HSE06 run on KIrS₂ (potassium iridium sulfide) (P3̄m1), (112̄0) face, film 3.7 angstroms in thickness finished: electron affinity χ = 2.6 eV
r2SCAN+SOC run on LiCu₃TiTe₄ (lithium copper titanium telluride) (P4̄3m), neutral missing Te atom, relative to the pure elements, supercell of 36 atoms (remark: doubtful: it includes the strain energy of another functional's geometry) finished: ΔEf = 3.8 eV
r2SCAN run on intermetallic LaYAgZn (F4̄3m), (110) face, film 10.3 angstroms in thickness finished: electronic DOS in a window of about ±0.2 eV centered on the Fermi energy = 0.822 states/eV per atom
r2SCAN+SOC run on intermetallic HfPdSn (P6₃mc), Mo-on-Hf substitution, 1 in every 12 substituted (remark: doubtful: it includes the strain energy of another functional's geometry) finished: substitution energy E_sub = 2.8 eV
r2SCAN run on KAs (P212121) finished: heat of formation = -0.6 eV/atom [lab value: formation enthalpy = -102.9 kJ/mol, or -0.5332 eV/atom (298 K)]
MACE-MPA-0 (machine-learned potential) run on AuNiSb (F-43m) (remark: without LO-TO splitting) finished: maximum zone-center phonon frequency (no LO-TO splitting) = 163 cm-1
PET-OMAD-S (machine-learned potential) run on Ni4AgCu4Sn3 (Cm), Al substituting for Sn (next to 2 Ag, 6 Cu and 4 Ni), 1 in 9 finished: substitution energy E_sub = -0.8 eV
PBEsol run on La₄HfAs₅ (lanthanum hafnium arsenide) (I4), P-on-As substitution (next to 2 Hf and 4 La), 1 in every 15 substituted finished: electronic DOS in a window of about ±0.4 eV centered on the Fermi energy = 0.265 states/eV per atom
HSE06 run on KLaSSe (R3m), (11-20) surface, 8.6 Å film finished: calculated electronic band gap = 3.2 eV
PBEsol+D3(BJ) run on Cd4HgO5 (I4/m), (001) surface, 7.1 Å film (remark: doubtful: it includes the strain energy of another functional's geometry) finished: surface formation energy = 1.2 J m⁻²
PBEsol run on intermetallic Sc₅Bi (Cmmm) finished: bulk modulus B0 = 62 GPa
r2SCAN run on 6H-BaRuO₃, Lu-on-Ba substitution (site 2 of 2), 1 in every 6 substituted finished: lattice parameter a = 5.699 Å, cell parameter along the c axis = 13.95 Å, ΔV_atom/V_atom = -0.999 %
r2SCAN run on NiVO₄ (nickel vanadium oxide) (C2/c), (110) face, film 13.6 angstroms in thickness finished: surface formation energy = 0.8 J m⁻²
r2SCAN+rVV10 run on Ga₃AlP₃Sb (P3m1), Ni-on-Ga substitution (site 2 of 6), 1 in every 18 substituted finished: maximum spin magnetic moment on a single atom = 0.569 μB
PBEsol run on Sc₂O (scandium oxide) (I4₁/amd), (110) face, film 10.8 angstroms in thickness finished: calculated electronic band gap = 0.0 eV
PET-OMAD-S (machine-learned potential) run on Y4Ag2InGa (R-3m), (11-20) surface, 12.8 Å film finished: surface formation energy = 1.0 J m⁻²